DFT results

Crystal; Symmetry; Case; Theory; Remark; Result
tetragonal MgNbCo2; P4/mmm, #123; lattice fixed to that of MgNbPt2; PET-OMat-S (machine-learned potential); -; lowest optical phonon frequency at Γ (imaginary shown as negative) 85.71 1/cm
monoclinic Ta2NbCN2; Pm, #6; -; PET-OMat-S (machine-learned potential); -; lowest optical phonon frequency at Γ (imaginary shown as negative) 141.9 1/cm
cubic MgGaPd2; Fm-3m, #225; -; BEEF-vdW; -; "mean density of states in a window of roughly ±0.2 eV centred on E_F 0.404 states/eV per atom; ⟨v_F⟩ 8.606 10⁵ m/s"
Cd2Mg3S2Te3; R3m; +2% biaxial strain in the (0001) plane; DFT-r2SCAN; -; lowest optical phonon frequency at Γ (imaginary shown as negative) 25.48 1/cm
cubic SrHfIrAl; F-43m, #216; -; BLYP; -; calculated direct band gap 1.201 eV
monoclinic MgCd2Zn3S6; Cm, #8; -; DFT-PBEsol; without LO-TO splitting; maximum zone-center phonon frequency (no LO-TO splitting) 373 1/cm
rhombohedral ZnSc4P4S; R3m, #160; -; r²SCAN+SOC; -; atomic volume 25 Å3/atom
PdAuCuIn; P-1; -; DFT-HSE06; -; mean density of states in a window of roughly ±0.4 eV centred on E_F 0.273 states/eV per atom
trigonal V2SiMoC4; P3m1, #156; biaxial ε_∥ = -1%, (0001) plane; DFT-r2SCAN; without LO-TO splitting; maximum zone-center phonon frequency (no LO-TO splitting) 762 1/cm
TaV2Mo5; I4/mmm; -; rMS-RPBEl; -; atomic volume 15 Å3/atom
orthorhombic MgCdZn2Se4; Pmm2, #25; -; DFT-PBEsol; -; lowest optical phonon frequency at Γ (imaginary shown as negative) 40.17 1/cm
rhombohedral Zn7S2Te5; R3m, #160; -; DFT-PBEsol; -; "lowest optical phonon frequency at Γ (imaginary shown as negative) 25.14 1/cm; isotropic average of the lattice thermal conductivity tensor at 300 K 6.503 W m-1 K-1; κ_ph(300 K) perpendicular to the c axis 6.730 W m-1 K-1; lattice contribution to the c-axis thermal conductivity at 300 K 6.050 W m-1 K-1; average κ_L at 300 K (isotopically pure) 6.681 W m-1 K-1"
tetragonal HfTiNbC3; I4mm, #107; -; r²SCAN+D3(BJ)+SOC; -; formation energy -1.0 eV/atom
hexagonal Zr2W3N5; P-6m2, #187; lattice fixed to that of Ti2W3N5; DFT-r2SCAN; -; electron-phonon resistivity at 300 K 34 uOhm cm
monoclinic TlLiMg3O4; Cm, #8; -; DFT-PBEsol; -; calculated direct band gap 2.715 eV
chalcopyrite MgSiAs2; I-42d, #122; (001) plane strained biaxially by +3%, remaining dimensions unchanged; DFT (LDA); -; "elastic strain energy 18.03 meV/atom; mean biaxial stress (tension positive) 3.989 GPa"